{"compound": "Ir3Y5", "space_group": "No. 130", "system": "(001) face, top layer a half-occupied layer of Y, then 4 Y", "method": "r2SCAN meta-GGA", "Δz of surface Y (positive away from the slab center) [angstrom]": 0.11}
{"compound": "Fe3Ga4", "space_group": "C2/m", "system": "(11-1) surface, ending in half a plane of Fe over FeGa", "method": "r2SCAN meta-GGA", "Δz of surface Fe (positive away from the slab center) [angstrom]": -0.15}
{"compound": "O12WY6", "space_group": "No. 148", "system": "(21-34) face, top layer 2 O, then Y6WO8", "method": "r2SCAN meta-GGA", "Δz of surface O (positive away from the slab center) [angstrom]": -0.02}
{"compound": "CaSc2S3", "space_group": "P-3m1", "system": "(10-12) surface, ending in ScS over CaS", "method": "r2SCAN meta-GGA", "Δz of surface Sc (positive away from the slab center) [angstrom]": -0.25, "Δz of surface S (positive away from the slab center) [angstrom]": 0.09}
{"compound": "Fe2Pd3Au", "space_group": "P4/mmm", "system": "(100) surface, ending in half a plane of Fe2Au over 3 Pd", "method": "r2SCAN meta-GGA", "Δz of surface Fe (positive away from the slab center) [angstrom]": -0.33, "Δz of surface Au (positive away from the slab center) [angstrom]": 0.11}
{"compound": "Fe6Si", "space_group": "No. 166", "system": "(0001) face, top layer a half-occupied layer of Si, then Fe", "method": "r2SCAN meta-GGA", "Δz of surface Si (positive away from the slab center) [angstrom]": -0.26}
{"compound": "K2Se3Sn", "space_group": "No. 2", "system": "(001) face, top layer Se, then K", "method": "r²SCAN+rVV10", "Δz of surface Se (positive away from the slab center) [angstrom]": 0.02}
{"compound": "K3Zr(SO4)F5·H2O", "space_group": "P21/c", "system": "(021) surface, ending in K over H", "method": "r2SCAN meta-GGA", "Δz of surface K (positive away from the slab center) [angstrom]": -1.23}